1. Ca3NiGe3 (space group C2/m): DFT (r2SCAN) elastic stiffness C44 41.4 GPa, elastic stiffness C55 42.2 GPa, elastic stiffness C66 35.8 GPa, elastic stiffness C15 -6.7 GPa, elastic stiffness C25 5.5 GPa, elastic stiffness C35 -2.6 GPa